When the reaction O-H* + O-AlMe2* → (O)2AlMe* + CH4 (later ligand exchange; following O-H* + AlMe3 → O-AlMe2* + CH4; the grafted Al is bonded to one O and one OH of the surface) on amorphous InGaZnO4 surface with an OH density of 6.9 nm⁻² (1.16 nm² simulation cell) is calculated with r2SCAN+rVV10 (remark: one patch of a glass that a learned potential made), the q_Bader of the reacting O atom at the TS is -1.24 e, the q_Bader of the reacting H atom at the TS is 0.41 e, the q_Bader of the reacting Al atom at the TS is 2.49 e and the q_Bader of the reacting C atom at the TS is -0.63 e.
When the reaction O-H* + MoO2Br2 → O-MoO2Br* + HBr on OH/NH-covered β-Si3N4(0001), with 6.0 OH nm⁻² and 6.0 NH nm⁻² (10 Pa gas pressure, 1.50 nm² cell) is calculated with transition-state theory on HSE06-D3(BJ)//r2SCAN+rVV10 (remark: r2SCAN+rVV10 missed its lab check on sticking probabilities; the slab has a lower form), the kB T² d ln k/dT for the reaction from the adsorbed state at 250 °C is 0.86 eV, the log k (base 10, k in s⁻¹) for the surface reaction from the adsorbed state at 250 °C is 5.4, the log10(k_−1/s⁻¹) for the reverse step at 250 °C is 8.9 and the log10 of the reactive sticking probability at 250 °C is -4.6.
When the aqueous cleavage of the Zn-O bond of Zn(OH)(H2O)2-OZn(OH)(H2O)2 (a cluster model of an oxide of In, Ga, Zn or Sn, such as IGZO or ITO) by HO2⁻ (keeping its O-O bond) (3 additional explicit water molecules, 1 M etchant, pathway in which the metal first binds the incoming group) is calculated with LC-ωPBE-D3(BJ)/SMD//B3LYP-D4 (remark: this method missed its lab check; the change with temperature is unreliable; the metal has fewer neighbors than in many solids, so may react far more easily than its film; the metal may hold too few waters; ωB97M-V's barriers on metals are below measured ones; forms with a further bridge, which can be much lower, were left out), the lg(k/s⁻¹) per bond from Eyring theory at 80 °C and c(etchant) = 1 mol/L is 9.3.
We ran rev-vdW-DF2 on the band of the skeletal bend at N bonded to two C and Hf (mixed with the skeletal bend at Hf bonded to five C, two N and O; one mode per cell) at the reacting site before the step O-H* + O-Hf(C5H5)(NMe2)2* → (O)2Hf(C5H5)(NMe2)* + HNMe2 (earlier: HfCp(NMe2)3 binds at O-H and loses NMe2 as HNMe2) on a-SiO2 (4.1 OH/nm²) (slab model with a cell area of 1.5 nm²) (remark: not checked against measurements; one small patch, and a learned potential made the glass; less sure, as it couples to atoms that were held) and found that its IR band intensity per simulation cell (electric field along the surface normal) is 2.9 km/mol.
We ran r2SCAN on ScHCl (R-3m) (structure optimized with r2SCAN) (remark: without dispersion, so weakly bound layers or chains may lie too far apart) and found that its average carrier speed at the Fermi level is 2.55 ×10⁵ m/s.
We ran r2SCAN ΔSCF on Bi on Zr's site in monoclinic ZrO2 (P21/c) (charge -1, atom: O with 3 Zr at 2.13 to 2.22 Å and 1 Bi at 2.42 Å, 2.4 Å from the defect) (remark: such values missed their lab check) and found that its O 1s core-level shift relative to the same site in the perfect crystal is -0.53 eV, its ΔEB(O 1s) relative to the perfect-crystal O site average is -0.30 eV, its O 1s initial-state CLS vs. the equivalent site in defect-free bulk is -0.37 eV and its final-state contribution to the O 1s core-level shift relative to the same site in the perfect crystal is -0.16 eV.
We ran CCSD(T)//PBE0-D3(BJ) on the gas-phase reaction Ta(nBu)Cl4 → TaHCl4 + C4H8 (C4H8: 1-butene) (remark: not checked against measurements; the saddle lies below the separated products) and found that its Δ‡H at 298 K (one step) is 87.1 kJ/mol.
We ran transition-state theory on r2SCAN+rVV10 (no better than guessing on published processes) on the initial uptake of MoCl5 after the inhibitor 3-hexyne (100 Pa; a layer with a one-molecule gap in each cell wherever it stays) on bare W(110) versus amorphous Si3N4 with 4.3 NH2 and 4.3 NH per nm² (under 10 Pa of precursor) (remark: this method missed its lab check on sticking probabilities; first steps on ideal surfaces, not a film's selectivity; one patch of a glass that a learned potential made; the slab has a lower form; this approach missed its lab check on selectivity; uptake on Si3N4 may be too high; uptake on W(110) may be too high) and found that its orders of magnitude by which uptake on W(110) is faster than on Si3N4 at 250 °C is 0.0, its orders of magnitude by which uptake on W(110) is faster than on Si3N4 at 400 °C is 0.1 and its orders of magnitude by which uptake on W(110) is faster than on Si3N4 at 550 °C is 0.5.
When tricarbonyl(trimethylenemethane)ruthenium adsorbed on a full inhibitor layer of acetic acid (bound by AcOH + OH* → C2H3O2* + H2O; 4.1 per nm²), less one molecule per cell, on amorphous TiO2 surface with an OH density of 4.1 nm⁻² (1.46 nm² periodic slab model) is calculated with ωB97M-V//r2SCAN+rVV10 (remark: not checked against measurements; one patch of a glass that a learned potential made), the molecular E_ads, negative for exothermic adsorption is -0.83 eV.
We ran r2SCAN+rVV10 on the reaction SiHSiH3(g) + H* → SiH2(SiH3)* (insertion in a surface bond) at a surface Ge atom on Ge(111) surface with H termination (1.25 nm² simulation cell) (remark: not checked against measurements; a structure isn't fully relaxed) and found that its E_rxn (product vs. separated reactants) is -3.14 eV.
We ran DD-r2SCAN on V_Ga in GaAs (total magnetic moment 2 μB for q = -1 and 1 μB for q = -2) and found that its (-1/-2) thermodynamic transition level above the valence band edge is 0.52 eV and its (-1/-2) thermodynamic transition level below the conduction band edge is 0.82 eV.
We ran B3LYP-D4/C-PCM with 12 explicit outer waters on [Cu(C3H3NS)(H2O)3]+ in aqueous media (tetrahedral, singlet, ligand bound by 1 ring N; ligand, in any protonation state: thiazole) and found that its average Cu–N(ring) bond length is 1.963 Å, its average Cu–OH₂ bond length is 2.213 Å, its number of H-bonds donated by the solute to the outer waters is 6 and its no. of H-bonds accepted from outer H₂O is 3.
We ran vdW-DF2 on Ru(EtCp)2 adsorbed on TiN(111), with a full layer of NH in the places of the next N (coverage 0.68 per nm², intact) (remark: not checked against measurements; an idealized termination) and found that its adsorbate binding energy Eb (more negative = stronger binding) is -0.83 eV.
When wurtzite Zn0.67Mg0.33O with La on 12.5% of the cation sites and compensating vacancies on 6.25% of the cation sites (stress-free, one quasi-random Zn23Mg16La6O48 cell, single domain) is calculated with PBEsol (remark: the same calculation in r2SCAN+rVV10 missed its lab check), the piezoelectric charge coefficient (d33) is 15.3 pm/V, the piezoelectric charge coefficient (d31) is -6.2 pm/V, the piezoelectric charge coefficient (d15) is -10.2 pm/V and the d33,f with in-plane substrate clamping, along c is 9.20 pm/V.
When the reaction SiH3(nBu) → SiH2(nBu)* + H* (SiH3(nBu) = butylsilane) on clean (110) surface of tungsten (1.13 nm² periodic slab model) is calculated with rev-vdW-DF2//r2SCAN+rVV10 (remark: not checked against measurements), the energy of the adsorbed products relative to the separated reactants, with surface annealing is -3.27 eV.
We ran ωB97M-V/SMD//B3LYP-D4 on the second intermediate in the aqueous cleavage of the Si-O bond of SiF3-OSiH3 (a cluster model of SiO2) by H3PO4 with H3O⁺ (3 further explicit waters, etchant at 1 mol/L, its parts already together, associative path; at this point: adduct) and found that its Wiberg bond index (WBI) for the Si-O bond to the departing group is 0.44, its intrinsic atomic orbital partial charge on the central silicon atom is 2.05 e and its IAO atomic charge on the departing O atom is -0.85 e.
We ran r2SCAN + Boltzmann transport with a constant mean free path on LaMg4Cu (P-62m) (structure optimized with r2SCAN) (remark: not checked against measurements) and found that its transverse orbital magnetoresistance Δρ/ρ at Bλ = 100 T nm (averaged over three axes) is 4.4 %, its transverse orbital magnetoresistance Δρ/ρ at Bλ = 1000 T nm (averaged over three axes) is 90 %, its longitudinal Lorentz-force magnetoresistance Δρ/ρ0 (three-axis mean, B × mean free path = 100 T nm) is 2.4 % and its longitudinal Lorentz-force magnetoresistance Δρ/ρ0 (three-axis mean, B × mean free path = 1000 T nm) is 36 %.
We ran PBEsol on O-deficient t-Hf0.25Zr0.75O2 (P42/nmc) with 4.69% of O sites vacant and uncompensated (fully relaxed, single Zr24Hf8O61 SQS) (remark: the same calculation in r2SCAN+rVV10 missed its lab check) and found that its total energy difference with respect to the polar Pca2_1 polymorph is 29.2 meV per formula unit.
We ran HSE06 on Ru_Si in beta-SiC (most stable geometry for each charge state) (remark: not checked against measurements) and found that its formation energy relative to the unstrained crystal at -1.5% hydrostatic volume strain, charge +1, Fermi energy at the valence band edge is 96 meV, its formation energy relative to the unstrained crystal at +1.5% hydrostatic volume strain, charge +1, Fermi energy at the valence band edge is -91 meV, its formation energy relative to the unstrained crystal at -2% biaxial strain in the (001) plane, most stable orientation, defect charge +1, Fermi energy at the valence band edge is 200 meV, its formation energy relative to the unstrained crystal at +2% biaxial strain in the (001) plane, most stable orientation, defect charge +1, Fermi energy at the valence band edge is -42 meV, its formation enthalpy change of the defect in charge state +1 with uniaxial loading along [110] to -1% strain, preferred orientation, Fermi energy at the valence-band edge is 100 meV and its formation enthalpy change of the defect in charge state +1 with uniaxial loading along [110] to +1% strain, preferred orientation, Fermi energy at the valence-band edge is -11 meV.
We ran B2GP-PLYP-D3(BJ)//ωB97X-D3(BJ) on the reaction CCl2BrI(g) + e⁻ → CCl2Br(g) + I⁻(g) (remark: not checked against measurements) and found that its thermodynamic threshold energy at 0 K is -1.28 eV.
When the gas-phase dissociative electron attachment e⁻ + NMe2Pr → (CH3)2NCHCH2CH3 + H⁻ (parent molecule: N,N-dimethylpropylamine) is calculated with r2SCAN-D4//ωB97X-D3(BJ) (remark: not checked against measurements), the thermodynamic threshold energy at 0 K is 2.99 eV.
We ran transition-state theory on PBE0-D3(BJ) on the gas-phase reaction LaEt3 → LaHEt2 + C2H4 (remark: not checked against measurements; the saddle lies below the separated products) and found that its log10[k∞(200 °C)/s⁻¹] is 3.2, its log10[k∞(300 °C)/s⁻¹] is 5.0 and its log10[k∞(400 °C)/s⁻¹] is 6.3.
When the reaction Ru(dmbd)(CO)3(g) + 6 NH3(g) → Ru(s) + 6 HCN(g) + 3 CO(g) + 11 H2(g) (dmbd: 2,3-dimethylbutadiene) is calculated with CCSD(T) with measured sublimation enthalpies, the ΔH_rxn(298 K) is 12.42 eV.
We ran LAK on r2SCAN geometries on an O atom (neighbours In at 2.10 Å (which has 5 O), In at 2.21 Å (6 O), In at 2.21 Å (6 O); 2.48 Å from the defect) at an O vacancy (charge +2; the missing O was bonded to 3 In; nearest metals In at 2.5 Å, In at 2.7 Å, In at 2.8 Å, In at 2.9 Å and In at 3.6 Å) in amorphous form of In2O3 (remark: such values missed their lab check; a learned potential made the glass) and found that its C_Q(¹⁷O) is 2.86 MHz and its EFG tensor asymmetry is 0.36.
When an isolated pair of neutral Os and Pb atoms (lowest electronic state found) is calculated with scalar-relativistic r2SCAN, the highest occupied molecular orbital (HOMO) energy at r = 1 Å is -5.93 eV, the highest occupied molecular orbital (HOMO) energy at r = 1.1 Å is -5.94 eV, the highest occupied molecular orbital (HOMO) energy at r = 1.2 Å is -5.68 eV, the highest occupied molecular orbital (HOMO) energy at r = 1.3 Å is -5.40 eV, the highest occupied molecular orbital (HOMO) energy at r = 1.4 Å is -5.18 eV and the highest occupied molecular orbital (HOMO) energy at r = 1.5 Å is -4.94 eV.
When an ordered monolayer of the phosphonic acid C6H7O3P (R-PO(OH)2 → RPO3H* + H*, R = phenyl, H* on a surface anion) on clean alpha-Al2O3 (0001) (surface density 3.41 molecules per nm², 2 in each cell) is calculated with BEEF-vdW on rev-vdW-DF2 geometries (remark: not checked against measurements; protons moved, so the layer isn't quite the equation's product; includes a rearrangement of the surface), the monolayer formation energy per molecule from the uncoated substrate and the vapor (negative values favorable) is -3.62 eV.
We ran HSE06 on interstitial Hf in monoclinic HfO2 (P21/c) (charge -1, spin 1/2, about C1 symmetry, nucleus: O with 4 Hf at 2.14 to 2.28 Å, 3.55 Å from the atom with the most spin) and found that its ¹⁷O A-tensor eigenvalue of smallest magnitude is -1.11 MHz, its intermediate-magnitude principal value of the ¹⁷O hyperfine tensor is -1.48 MHz, its ¹⁷O A-tensor eigenvalue of largest magnitude is -12.2 MHz and its core-polarization contribution to the ¹⁷O isotropic hyperfine coupling constant is 2.36 MHz.
When gaseous IrO2I2⁺ (singlet, rearranged, cation of: diiododioxoiridium) is calculated with ωB97X-D3(BJ), the shortest Ir–O distance is 1.658 Å and the shortest Ir–I distance is 2.527 Å.
When [CrCl(H2O)4]+ in aqueous media (square pyramidal, quintet) is calculated with ωB97M-V/SMD//B3LYP-D4 with no outer waters, the bond order between chromium and chlorine from Wiberg analysis is 0.47, the lowest Cr–OH2 Wiberg bond index is 0.12 and the largest Wiberg index between chromium and any aqua ligand is 0.27.
When LiRuSn4 (I4/mcm) (structure optimized with r2SCAN) is calculated with LAK + Boltzmann transport with a constant mean free path (remark: not checked against measurements), the transverse orbital magnetoresistance Δρ/ρ at Bλ = 100 T nm (averaged over three axes) is 2.4 %, the transverse orbital magnetoresistance Δρ/ρ at Bλ = 1000 T nm (averaged over three axes) is 65 %, the longitudinal Lorentz-force magnetoresistance Δρ/ρ0 (three-axis mean, B × mean free path = 100 T nm) is 0.99 % and the longitudinal Lorentz-force magnetoresistance Δρ/ρ0 (three-axis mean, B × mean free path = 1000 T nm) is 21 %.
We ran harmonic transition-state theory on rev-vdW-DF2 on Al(CH3)ClI(a) → Al(CH3)Cl(a) + I(a) on the Al-terminated (001) face of θ-CuAl2 (remark: this method missed its lab check on barriers) and found that its 200 °C forward rate constant, log10(k/s⁻¹) is 10.9, its 300 °C forward rate constant, log10(k/s⁻¹) is 11.2, its 400 °C forward rate constant, log10(k/s⁻¹) is 11.5, its log10 of the reverse reaction rate per site in s⁻¹ at unit coverages and 300 °C is 11.5 and its log10 of the reaction probability per incident gas molecule at 300 °C is 0.0.
We ran rev-vdW-DF2 on SiHCl3* on Ni/Si-terminated NiSi(111) with Si* preadsorbed at 2.6 nm⁻² (periodic surface cell of 1.16 square nanometres) (remark: this method missed its lab check on clean surfaces) and found that its adsorption energy ΔE_ads (exothermic negative) is -0.40 eV and its change in adsorption energy relative to the clean surface (positive = weaker binding) is 0.00 eV.